{"formula": "ordered Sc0.75Ga0.25N", "sg": "I4/mmm, no. 139", "case": "(100) slab, film thickness 6.7 Å", "xc": "r2SCAN meta-GGA", "ionization potential [eV]": 3.96}
{"formula": "MoSeS", "sg": "C2/m, no. 12", "case": "freestanding sheet, 2-layer stack", "xc": "DFT-LDA", "ionization potential [eV]": 5.49}
{"formula": "ordered Zr0.5Hf0.5O2", "sg": "I-4m2, no. 119", "case": "(100) slab, film thickness 6.0 Å", "xc": "HSE06 hybrid DFT", "ionization potential [eV]": 7.55}
{"formula": "zinc-blende GaBi", "sg": "F-43m", "case": "(110) surface, 4.6 Å film", "xc": "DFT (PBE)", "ionization potential [eV]": 4.39}
{"formula": "Lu2O3", "case": "(0001) slab, ca. 12 Å thick, outermost oxygen exchanged for selenium", "xc": "DFT-LDA", "ionization potential [eV]": 6.01}
{"formula": "Rb2ClI", "sg": "P4/mmm", "case": "(110) surface, 8.8 Å film", "xc": "DFT (PBEsol)", "ionization potential [eV]": 5.24}
{"formula": "GeSb2Se4", "case": "Te substituting for Se (site 4 of 4) in a sheet, 1 in 16", "xc": "HSE06@PBE", "remark": "doubtful: the step to a band edge, which was taken from another method's bands, may not hold here", "ionization potential [eV]": 4.96}
{"formula": "Hf3ZrSe8", "sg": "C2/m", "case": "sheet, 1 layer", "xc": "rev-vdW-DF2", "ionization potential [eV]": 5.73}
{"formula": "zinc blende Si0.5Ge0.5", "case": "(110) slab, 11.7 Å thick hydrogen-passivated film", "xc": "DFT-LDA", "ionization potential [eV]": 4.56}
{"formula": "Mg2SnSiN4", "sg": "I-4, no. 82", "case": "(100) slab, film thickness 11.8 Å", "xc": "DFT (PBEsol)", "ionization potential [eV]": 5.27}
{"formula": "Ga3As2Sb", "sg": "P3m1, no. 156", "case": "(11-20) slab, film thickness 8.3 Å", "xc": "PBE+D3(BJ)", "ionization potential [eV]": 4.76}
{"formula": "β-Ga2O3", "case": "(100) slab, film thickness 6.1 Å", "xc": "WC", "ionization potential [eV]": 7.12}